Simulation summary

r2SCAN run on Cs2LiCrF6 (P-3m1, no. 164) finished: magnetic moment per atom = 0.30 μ_B/atom
vdW-DF run on La3FeAl2O9 (P4/mmm, no. 123) finished: magnetic moment per atom = 0.15 μ_B/atom
LDA run on BaMn2SbBi (P3m1, no. 156) finished: magnetic moment per atom = 0.00 μ_B/atom
vdW-DF-cx run on VPt2S6, two-dimensional crystal, on the lattice of VPt2Se6 finished: magnetic moment per atom = 0.11 μ_B/atom
PBEsol run on CoAl2 (P-3m1, no. 164), at 4 GPa finished: magnetic moment per atom = 0.11 μ_B/atom
LDA run on FeZnO2 (C2/m), on the lattice of FeNiO2 finished: magnetic moment per atom = 0.00 μ_B/atom
PBE+U run on NaAg2FeO3 (P42/mnm) finished: magnetic moment per atom = 0.00 μ_B/atom
PBE run on TiVO4 (Cm, no. 8), +3% uniaxial strain along [010] finished: magnetic moment per atom = 0.17 μ_B/atom
PBE run on FeCo3 (Cmmm), +1.5% uniaxial strain along [001] finished: magnetic moment per atom = 1.84 μ_B/atom
rev-vdW-DF2 run on ReCl6 (R-3), at 4 GPa finished: magnetic moment per atom = 0.12 μ_B/atom
PBE run on FeCo2Ni4Au (Pmm2, no. 25) finished: magnetic moment per atom = 1.04 μ_B/atom
PW91 run on MgMnCl4, two-dimensional crystal finished: magnetic moment per atom = 0.83 μ_B/atom
r2SCAN run on Sr2B2CrO7 (P-421m) finished: magnetic moment per atom = 0.17 μ_B/atom
PBE+U run on SrNi2Ta2O9 (Cmc21, no. 36) finished: magnetic moment per atom = 0.14 μ_B/atom
PBEsol run on NbW3CrN5 (P3m1, no. 156), -1.5% biaxial strain in the (0001) plane finished: magnetic moment per atom = 0.05 μ_B/atom
PBEsol run on ordered Hf0.5Ti0.5FeH (Amm2, no. 38) finished: magnetic moment per atom = 0.09 μ_B/atom
PW91 run on HfFe6Si6 (P6/mmm, no. 191) (remark: not the ground state) finished: magnetic moment per atom = 0.60 μ_B/atom
PBE run on BFN (Ba2FeNbO6) (P4/mmm, no. 123), -1.6% biaxial strain in the (110) plane finished: magnetic moment per atom = 0.44 μ_B/atom
r2SCAN run on Fe2OSe (R-3m), on the lattice of Cd2OSe finished: magnetic moment per atom = 1.90 μ_B/atom
WC run on Heusler Ru2FeSn finished: magnetic moment per atom = 1.02 μ_B/atom; vs experiment: saturation moment per atom = 0.825 μB (Heusler, 77 K, in a field of 7 kOe)
PBE run on CrNbF6 (I4/mmm) finished: magnetic moment per atom = 0.38 μ_B/atom
PBE run on Cu2Sb-type diiron arsenide, -0.75% biaxial strain in the (001) plane finished: magnetic moment per atom = 1.09 μ_B/atom
PBE run on VSnSe4, sheet finished: magnetic moment per atom = 0.13 μ_B/atom
rSCAN run on ordered VTa0.5Nb0.5O4 (Immm, no. 71) finished: magnetic moment per atom = 0.33 μ_B/atom